First-principles data

According to r2SCAN meta-GGA, an O vacancy with added NH near the interface of amorphous Al2O3 on amorphous InGaZnO4 (2.4 Å into the amorphous InGaZnO4 from interface 1) (remark: one site in one model; a nearby site is lower; a lower state of another sort isn't counted; a lower structure may be missing; not checked against measurements) has an E_pass (N₂ and H₂ molecular references, < 0 if exothermic) at EF = E_midgap of amorphous InGaZnO₄ of 0.32 eV and a NH₃ passivation energy with H₂ as by-product, negative when exothermic, Fermi level mid-gap in amorphous InGaZnO₄ of 1.31 eV. At the HISS level, an O vacancy decorated with NH near the interface of amorphous HfO₂ on amorphous In₂O₃ (5.4 Å deep in a-HfO₂, measured from interface 1) (remark: one site in one model; a nearby site is lower; a lower state of another sort isn't counted; a lower structure may be missing; the passivant doesn't stay bonded at the defect; includes a wider rearrangement of the stack; not checked against measurements) shows an E_pass (N₂ and H₂ molecular references, < 0 if exothermic) at EF = E_midgap of amorphous In₂O₃ of -0.43 eV and a NH₃ passivation energy with H₂ as by-product, negative when exothermic, Fermi level mid-gap in amorphous In₂O₃ of 0.80 eV. According to r2SCAN meta-GGA, an O vacancy with added NH near the interface of amorphous SiO2 on amorphous InGaZnO4 (model 2) (0.5 Å into the amorphous InGaZnO4 from interface 2) (remark: one site in one model; the defect moves or rebonds away from this site; a lower structure may be missing; not checked against measurements) has an E_pass (N₂ and H₂ molecular references, < 0 if exothermic) at EF = E_midgap of amorphous InGaZnO₄ of 0.61 eV and a NH₃ passivation energy with H₂ as by-product, negative when exothermic, Fermi level mid-gap in amorphous InGaZnO₄ of 1.60 eV. According to r2SCAN meta-GGA, a Si dangling bond (backed by one Ge, one O and one Si) with added NH2 near the interface of HfO2/SiO2 on Si0.75Ge0.25(001) strained to Si (0.6 Å inside Si₀.₇₅Ge₀.₂₅ from interface 1, the top Si₀.₇₅Ge₀.₂₅ (001) surface capped by SiO₂) (remark: one site in one model; the site was built around H, so may be tight; a lower structure may be missing; not checked against measurements) has a passivation reaction energy (negative if exothermic) exchanging atoms with N2 molecules and H2 molecules (Fermi level at mid-gap of Si0.75Ge0.25) of -2.46 eV and a passivation reaction energy (negative if exothermic) from NH3, releasing 1/2 H2 (Fermi level at mid-gap of Si0.75Ge0.25) of -1.47 eV.